{"formula": "niobium (Nb)", "sg": "Im-3m", "case": "free-standing 1.17 nm thick (110) film, 5 atomic layers, with 6.4 H atoms/nm² adsorbed in an ordered layer on the top face, 300 K, current along [1-1-1]", "xc": "r2SCAN", "remark": "not checked against measurements", "width-normalized ballistic conductance at ΔEF = -0.2 eV [G₀/nm]": 19.8, "width-normalized ballistic conductance at ΔEF = -0.1 eV [G₀/nm]": 18.3, "width-normalized ballistic conductance at ΔEF = +0.1 eV [G₀/nm]": 16.5, "width-normalized ballistic conductance at ΔEF = +0.2 eV [G₀/nm]": 16.0}
{"formula": "platinum (Pt)", "sg": "Fm-3m", "case": "free-standing 0.68 nm thick (111) film, 3 atomic layers, with 7.5 O atoms/nm² adsorbed in an ordered layer on the top face, 300 K, current along [1-21]", "xc": "PBEsol + non-self-consistent spin-orbit coupling", "remark": "not checked against measurements", "width-normalized ballistic conductance at ΔEF = -0.2 eV [G₀/nm]": 9.18, "width-normalized ballistic conductance at ΔEF = -0.1 eV [G₀/nm]": 8.61, "width-normalized ballistic conductance at ΔEF = +0.1 eV [G₀/nm]": 9.44, "width-normalized ballistic conductance at ΔEF = +0.2 eV [G₀/nm]": 8.86}
{"formula": "Pd2Al3", "sg": "P-3m1", "case": "free-standing 1.17 nm thick (10-10) film, 10 atomic layers, both faces Al-terminated, 300 K, current along [1-210]", "xc": "RPBE on rescaled r²SCAN geometries", "remark": "not checked against measurements", "width-normalized ballistic conductance at ΔEF = -0.2 eV [G₀/nm]": 7.07, "width-normalized ballistic conductance at ΔEF = -0.1 eV [G₀/nm]": 7.52, "width-normalized ballistic conductance at ΔEF = +0.1 eV [G₀/nm]": 7.29, "width-normalized ballistic conductance at ΔEF = +0.2 eV [G₀/nm]": 8.48}
{"formula": "Os2Al3", "sg": "I4/mmm", "case": "free-standing 1.88 nm thick (101) film, 31 atomic layers, both faces Al-terminated and cut 0.59 Å above the next Al layer, 300 K, current along [1-1-1]", "xc": "r2SCAN", "remark": "not checked against measurements; magnetic here, unlike the bulk, perhaps spuriously; functionals differ widely on its moments", "width-normalized ballistic conductance at ΔEF = -0.2 eV [G₀/nm]": 6.02, "width-normalized ballistic conductance at ΔEF = -0.1 eV [G₀/nm]": 5.69, "width-normalized ballistic conductance at ΔEF = +0.1 eV [G₀/nm]": 4.45, "width-normalized ballistic conductance at ΔEF = +0.2 eV [G₀/nm]": 4.53}
{"formula": "MoP", "sg": "P-6m2", "case": "free-standing 1.12 nm thick (10-10) film, 8 atomic layers, unlike faces with the top one P-terminated, with 9.7 O atoms/nm² adsorbed in an ordered layer on the top face, 300 K, current along [0001]", "xc": "r2SCAN", "remark": "not checked against measurements", "width-normalized ballistic conductance at ΔEF = -0.2 eV [G₀/nm]": 7.47, "width-normalized ballistic conductance at ΔEF = -0.1 eV [G₀/nm]": 6.92, "width-normalized ballistic conductance at ΔEF = +0.1 eV [G₀/nm]": 6.74, "width-normalized ballistic conductance at ΔEF = +0.2 eV [G₀/nm]": 6.59}
{"formula": "trimolybdenum silicide (Mo3Si)", "sg": "Pm-3n", "case": "free-standing 1.16 nm thick (100) film, 9 atomic layers, both faces Mo/Si-terminated, 300 K, current along the less conductive in-plane <100> axis", "xc": "r2SCAN", "remark": "not checked against measurements", "width-normalized ballistic conductance at ΔEF = -0.2 eV [G₀/nm]": 10.2, "width-normalized ballistic conductance at ΔEF = -0.1 eV [G₀/nm]": 10.9, "width-normalized ballistic conductance at ΔEF = +0.1 eV [G₀/nm]": 10.9, "width-normalized ballistic conductance at ΔEF = +0.2 eV [G₀/nm]": 11.2}
{"formula": "nickel (Ni)", "sg": "Fm-3m", "case": "free-standing 1.4 nm thick (111) film, 7 atomic layers, 300 K, current along [1-21]", "xc": "PBEsol", "remark": "not checked against measurements", "width-normalized ballistic conductance at ΔEF = -0.2 eV [G₀/nm]": 27.5, "width-normalized ballistic conductance at ΔEF = -0.1 eV [G₀/nm]": 27.6, "width-normalized ballistic conductance at ΔEF = +0.1 eV [G₀/nm]": 29.0, "width-normalized ballistic conductance at ΔEF = +0.2 eV [G₀/nm]": 26.8}
{"formula": "palladium monosilicide (PdSi)", "sg": "Pnma", "case": "free-standing 0.84 nm thick (100) film, 12 atomic layers, both faces Si-terminated and cut 0.97 Å above the next Pd layer, 300 K, current along [001]", "xc": "PBEsol + non-self-consistent spin-orbit coupling on rescaled r²SCAN geometries", "remark": "not checked against measurements", "ballistic electrical conductance per unit transverse length [G₀/nm]": 2.49, "Sharvin conductance per unit area [×10¹⁵ S/m²]": 0.232, "(G_bal/A)/(G_bal/A)_bulk": 0.501, "CRTA conductivity divided by the bulk value at identical τ": 0.237}
{"formula": "dimolybdenum nitride (Mo2N)", "sg": "I41/amd", "case": "free-standing 1.12 nm thick (101) film, 18 atomic layers, both faces Mo-terminated and cut 0.94 Å above the next Mo/N layer, 300 K, current along [010]", "xc": "RPBE on rescaled r²SCAN geometries", "remark": "not checked against measurements", "width-normalized ballistic conductance at ΔEF = -0.2 eV [G₀/nm]": 6.11, "width-normalized ballistic conductance at ΔEF = -0.1 eV [G₀/nm]": 5.95, "width-normalized ballistic conductance at ΔEF = +0.1 eV [G₀/nm]": 6.44, "width-normalized ballistic conductance at ΔEF = +0.2 eV [G₀/nm]": 6.48}
{"formula": "WSi2", "sg": "I4/mmm", "case": "free-standing 4.09 nm thick (110) film, 18 atomic layers, 300 K, current along [1-10]", "xc": "PBEsol + non-self-consistent spin-orbit coupling on rescaled r²SCAN geometries", "remark": "not checked against measurements", "width-normalized ballistic conductance at ΔEF = -0.2 eV [G₀/nm]": 11.7, "width-normalized ballistic conductance at ΔEF = -0.1 eV [G₀/nm]": 10.6, "width-normalized ballistic conductance at ΔEF = +0.1 eV [G₀/nm]": 12.4, "width-normalized ballistic conductance at ΔEF = +0.2 eV [G₀/nm]": 12.1}
{"formula": "tantalum carbide (TaC)", "sg": "Fm-3m", "case": "free-standing 0.39 nm thick (111) film, 3 atomic layers, both faces Ta-terminated, 300 K, current along [1-21]", "xc": "PBEsol + non-self-consistent spin-orbit coupling on rescaled r²SCAN geometries", "remark": "not checked against measurements", "width-normalized ballistic conductance at ΔEF = -0.2 eV [G₀/nm]": 5.80, "width-normalized ballistic conductance at ΔEF = -0.1 eV [G₀/nm]": 5.04, "width-normalized ballistic conductance at ΔEF = +0.1 eV [G₀/nm]": 4.58, "width-normalized ballistic conductance at ΔEF = +0.2 eV [G₀/nm]": 4.28}
{"formula": "Al3Ir", "sg": "P63/mmc", "case": "free-standing 1.2 nm thick (10-10) film, 10 atomic layers, both faces Al-terminated, 300 K, current along [1-210]", "xc": "PBEsol + non-self-consistent spin-orbit coupling on rescaled r²SCAN geometries", "remark": "not checked against measurements; partly reconstructed from the ideal cut", "width-normalized ballistic conductance at ΔEF = -0.2 eV [G₀/nm]": 5.17, "width-normalized ballistic conductance at ΔEF = -0.1 eV [G₀/nm]": 5.10, "width-normalized ballistic conductance at ΔEF = +0.1 eV [G₀/nm]": 5.25, "width-normalized ballistic conductance at ΔEF = +0.2 eV [G₀/nm]": 5.29}
{"formula": "rhenium (Re)", "sg": "P63/mmc", "case": "free-standing 0.22 nm thick (0001) film, 1 atomic layer, 300 K, current along [11-20]", "xc": "r2SCAN", "remark": "not checked against measurements; the relaxation wasn't fully converged; magnetic here, unlike the bulk, perhaps spuriously", "ballistic electrical conductance per unit transverse length [G₀/nm]": 9.14, "Sharvin conductance per unit area [×10¹⁵ S/m²]": 3.17, "(G_bal/A)/(G_bal/A)_bulk": 2.86, "CRTA conductivity divided by the bulk value at identical τ": 4.38, "majority-spin ballistic conductance fraction G_maj/(G_maj + G_min) [%]": 47}
{"formula": "titanium disilicide (TiSi2)", "sg": "Fddd", "case": "free-standing 0.87 nm thick (111) film, with a the shortest axis and c the longest, 14 atomic layers, both faces Si-terminated and cut 0.28 Å above the next Si layer, with 4.4 Cl atoms/nm² adsorbed in an ordered layer on the top face, 300 K, current along [10-1]", "xc": "PBEsol on rescaled r²SCAN geometries", "remark": "not checked against measurements", "ballistic electrical conductance per unit transverse length [G₀/nm]": 4.06, "Sharvin conductance per unit area [×10¹⁵ S/m²]": 0.364, "(G_bal/A)/(G_bal/A)_bulk": 0.621, "CRTA conductivity divided by the bulk value at identical τ": 0.333}
{"formula": "Ru2Al3", "sg": "I4/mmm", "case": "free-standing 1.09 nm thick (110) film, 5 atomic layers, 300 K, current along [1-10]", "xc": "PBEsol on rescaled r²SCAN geometries", "remark": "not checked against measurements", "ballistic electrical conductance per unit transverse length [G₀/nm]": 6.75, "Sharvin conductance per unit area [×10¹⁵ S/m²]": 0.481, "(G_bal/A)/(G_bal/A)_bulk": 0.929, "CRTA conductivity divided by the bulk value at identical τ": 0.645}
{"formula": "Cu2Al3", "sg": "P-3m1", "case": "free-standing 1.43 nm thick (11-20) film, 7 atomic layers, 300 K, current along [1-100]", "xc": "RPBE on rescaled r²SCAN geometries", "remark": "not checked against measurements", "width-normalized ballistic conductance at ΔEF = -0.2 eV [G₀/nm]": 10.8, "width-normalized ballistic conductance at ΔEF = -0.1 eV [G₀/nm]": 10.0, "width-normalized ballistic conductance at ΔEF = +0.1 eV [G₀/nm]": 9.76, "width-normalized ballistic conductance at ΔEF = +0.2 eV [G₀/nm]": 10.6}
{"formula": "scandium trialuminide (Al3Sc)", "sg": "Pm-3m", "case": "free-standing 3.07 nm thick (111) film, 13 atomic layers, with 3.5 O atoms/nm² adsorbed in an ordered layer on the top face, 300 K, current along [1-21]", "xc": "PBEsol on rescaled r²SCAN geometries", "remark": "not checked against measurements", "ballistic electrical conductance per unit transverse length [G₀/nm]": 14.3, "Sharvin conductance per unit area [×10¹⁵ S/m²]": 0.363, "(G_bal/A)/(G_bal/A)_bulk": 0.641, "CRTA conductivity divided by the bulk value at identical τ": 0.429, "ballistic conductance ratio G/G_clean (same crystallographic direction)": 0.983}
{"formula": "Nb3Al", "sg": "Pm-3n", "case": "free-standing 0.2 nm thick (100) film, 1 atomic layer, both faces Al/Nb-terminated, 300 K, current along the less conductive in-plane <100> axis", "xc": "RPBE on rescaled r²SCAN geometries", "remark": "not checked against measurements; functionals differ widely on its moments", "width-normalized ballistic conductance at ΔEF = -0.2 eV [G₀/nm]": 1.95, "width-normalized ballistic conductance at ΔEF = -0.1 eV [G₀/nm]": 1.32, "width-normalized ballistic conductance at ΔEF = +0.1 eV [G₀/nm]": 2.87, "width-normalized ballistic conductance at ΔEF = +0.2 eV [G₀/nm]": 3.37}
{"formula": "Ta2N", "sg": "P-3m1", "case": "free-standing 1.78 nm thick (10-10) film, 20 atomic layers, both faces Ta-terminated and cut 0.89 Å above the next Ta layer, 300 K, current along [0001]", "xc": "PBEsol on rescaled r²SCAN geometries", "remark": "not checked against measurements; functionals differ widely on its moments", "ballistic electrical conductance per unit transverse length [G₀/nm]": 15.6, "Sharvin conductance per unit area [×10¹⁵ S/m²]": 0.683, "(G_bal/A)/(G_bal/A)_bulk": 0.750, "CRTA conductivity divided by the bulk value at identical τ": 0.417}
{"formula": "cobalt (Co)", "sg": "P63/mmc", "case": "free-standing 2.98 nm thick (10-10) film, 28 atomic layers, both faces Co-terminated and cut 0.71 Å above the next layer, 300 K, current along [0001]", "xc": "r²SCAN on rescaled PBEsol geometries", "remark": "not checked against measurements; a lower magnetic state may have been missed", "ballistic electrical conductance per unit transverse length [G₀/nm]": 42.0, "Sharvin conductance per unit area [×10¹⁵ S/m²]": 1.08, "(G_bal/A)/(G_bal/A)_bulk": 0.794, "CRTA conductivity divided by the bulk value at identical τ": 0.739, "majority-spin ballistic conductance fraction G_maj/(G_maj + G_min) [%]": 39}
{"formula": "platinum dialuminide (PtAl2)", "sg": "Fm-3m", "case": "free-standing 2.29 nm thick (110) film, 11 atomic layers, 300 K, current along [001]", "xc": "r2SCAN", "remark": "not checked against measurements", "width-normalized ballistic conductance at ΔEF = -0.2 eV [G₀/nm]": 21.4, "width-normalized ballistic conductance at ΔEF = -0.1 eV [G₀/nm]": 21.8, "width-normalized ballistic conductance at ΔEF = +0.1 eV [G₀/nm]": 19.5, "width-normalized ballistic conductance at ΔEF = +0.2 eV [G₀/nm]": 18.7}
{"formula": "silver (Ag)", "sg": "Fm-3m", "case": "free-standing 1.19 nm thick (111) film, 5 atomic layers, with 6.9 O atoms/nm² adsorbed in an ordered layer on the top face, 300 K, current along [10-1]", "xc": "RPBE on rescaled r²SCAN geometries", "remark": "not checked against measurements", "ballistic electrical conductance per unit transverse length [G₀/nm]": 8.93, "Sharvin conductance per unit area [×10¹⁵ S/m²]": 0.570, "(G_bal/A)/(G_bal/A)_bulk": 0.657, "CRTA conductivity divided by the bulk value at identical τ": 0.473, "majority-spin ballistic conductance fraction G_maj/(G_maj + G_min) [%]": 53, "ballistic conductance ratio G/G_clean (same crystallographic direction)": 0.649}
{"formula": "osmium monosilicide (OsSi)", "sg": "Pm-3m", "case": "free-standing 3.95 nm thick (110) film, 19 atomic layers, 300 K, current along [001]", "xc": "RPBE on rescaled r²SCAN geometries", "remark": "not checked against measurements", "ballistic electrical conductance per unit transverse length [G₀/nm]": 25.4, "Sharvin conductance per unit area [×10¹⁵ S/m²]": 0.493, "(G_bal/A)/(G_bal/A)_bulk": 1.08, "CRTA conductivity divided by the bulk value at identical τ": 0.821}
{"formula": "tungsten carbide (WC)", "sg": "P-6m2", "case": "free-standing 3.03 nm thick (10-10) film, 24 atomic layers, unlike faces with the top one C-terminated, 300 K, current along [1-210]", "xc": "PBEsol on rescaled r²SCAN geometries", "remark": "not checked against measurements; functionals differ widely on its moments", "ballistic electrical conductance per unit transverse length [G₀/nm]": 18.1, "Sharvin conductance per unit area [×10¹⁵ S/m²]": 0.464, "(G_bal/A)/(G_bal/A)_bulk": 1.53, "CRTA conductivity divided by the bulk value at identical τ": 1.53}
{"formula": "titanium trialuminide (Al3Ti)", "sg": "I4/mmm", "case": "free-standing 3.21 nm thick (001) film, D022 structure, 15 atomic layers, both faces Al-terminated, 300 K, current along [110]", "xc": "PBEsol on rescaled r²SCAN geometries", "remark": "not checked against measurements", "width-normalized ballistic conductance at ΔEF = -0.2 eV [G₀/nm]": 18.6, "width-normalized ballistic conductance at ΔEF = -0.1 eV [G₀/nm]": 16.8, "width-normalized ballistic conductance at ΔEF = +0.1 eV [G₀/nm]": 15.1, "width-normalized ballistic conductance at ΔEF = +0.2 eV [G₀/nm]": 14.4}
{"formula": "tantalum nitride (TaN)", "sg": "Fm-3m", "case": "free-standing 0.47 nm thick (110) film, 3 atomic layers, 300 K, current along [001]", "xc": "r2SCAN", "remark": "not checked against measurements; magnetic here, unlike the bulk, perhaps spuriously; functionals differ widely on its moments; another spin state competes", "ballistic electrical conductance per unit transverse length [G₀/nm]": 5.63, "Sharvin conductance per unit area [×10¹⁵ S/m²]": 0.935, "(G_bal/A)/(G_bal/A)_bulk": 0.629, "CRTA conductivity divided by the bulk value at identical τ": 0.439, "majority-spin ballistic conductance fraction G_maj/(G_maj + G_min) [%]": 50}
{"formula": "Ni2Al3", "sg": "P-3m1", "case": "free-standing 1.11 nm thick (10-10) film, 10 atomic layers, both faces Al-terminated, 300 K, current along [1-210]", "xc": "RPBE on rescaled r²SCAN geometries", "remark": "not checked against measurements", "ballistic electrical conductance per unit transverse length [G₀/nm]": 6.82, "Sharvin conductance per unit area [×10¹⁵ S/m²]": 0.469, "(G_bal/A)/(G_bal/A)_bulk": 0.814, "CRTA conductivity divided by the bulk value at identical τ": 0.751}
{"formula": "ruthenium (Ru)", "sg": "P63/mmc", "case": "free-standing 0.68 nm thick (11-20) film, 5 atomic layers, with 5 Cl atoms/nm² adsorbed in an ordered layer on the top face, 300 K, current along [1-100]", "xc": "RPBE on rescaled r²SCAN geometries", "remark": "not checked against measurements; functionals differ widely on its moments", "ballistic electrical conductance per unit transverse length [G₀/nm]": 5.70, "Sharvin conductance per unit area [×10¹⁵ S/m²]": 0.646, "(G_bal/A)/(G_bal/A)_bulk": 0.467, "CRTA conductivity divided by the bulk value at identical τ": 0.147, "majority-spin ballistic conductance fraction G_maj/(G_maj + G_min) [%]": 49, "ballistic conductance ratio G/G_clean (same crystallographic direction)": 0.723}
{"formula": "nickel disilicide (NiSi2)", "sg": "Fm-3m", "case": "free-standing 1.24 nm thick (111) film, 12 atomic layers, both faces Si-terminated and cut 0.78 Å above the next Ni layer, with 8 N atoms/nm² adsorbed in an ordered layer on the top face, 300 K, current along [1-21]", "xc": "RPBE on rescaled r²SCAN geometries", "remark": "not checked against measurements", "width-normalized ballistic conductance at ΔEF = -0.2 eV [G₀/nm]": 7.23, "width-normalized ballistic conductance at ΔEF = -0.1 eV [G₀/nm]": 7.11, "width-normalized ballistic conductance at ΔEF = +0.1 eV [G₀/nm]": 7.99, "width-normalized ballistic conductance at ΔEF = +0.2 eV [G₀/nm]": 8.30}
{"formula": "AuAl2", "sg": "Fm-3m", "case": "free-standing 0.69 nm thick (111) film, 6 atomic layers, both faces Al-terminated and cut 0.87 Å above the next Au layer, 300 K, current along [10-1]", "xc": "PBEsol on rescaled r²SCAN geometries", "remark": "not checked against measurements", "ballistic electrical conductance per unit transverse length [G₀/nm]": 7.51, "Sharvin conductance per unit area [×10¹⁵ S/m²]": 0.840, "(G_bal/A)/(G_bal/A)_bulk": 1.17, "CRTA conductivity divided by the bulk value at identical τ": 0.766}
{"formula": "copper (Cu)", "sg": "Fm-3m", "case": "free-standing 1.07 nm thick (100) film, 6 atomic layers, with 7.8 N atoms/nm² adsorbed in an ordered layer on the top face, 300 K, current along [001]", "xc": "r2SCAN", "remark": "not checked against measurements; the adsorbed layer is unstable against desorbing as molecules", "ballistic electrical conductance per unit transverse length [G₀/nm]": 9.10, "Sharvin conductance per unit area [×10¹⁵ S/m²]": 0.657, "(G_bal/A)/(G_bal/A)_bulk": 0.594, "CRTA conductivity divided by the bulk value at identical τ": 0.469, "ballistic conductance ratio G/G_clean (same crystallographic direction)": 0.647}
{"formula": "hafnium nitride (HfN)", "sg": "Fm-3m", "case": "free-standing 0.23 nm thick (100) film, 1 atomic layer, 300 K, current along [011]", "xc": "PBEsol + non-self-consistent spin-orbit coupling on rescaled r²SCAN geometries", "remark": "not checked against measurements; functionals differ widely on its moments", "width-normalized ballistic conductance at ΔEF = -0.2 eV [G₀/nm]": 3.14, "width-normalized ballistic conductance at ΔEF = -0.1 eV [G₀/nm]": 3.61, "width-normalized ballistic conductance at ΔEF = +0.1 eV [G₀/nm]": 4.74, "width-normalized ballistic conductance at ΔEF = +0.2 eV [G₀/nm]": 5.19}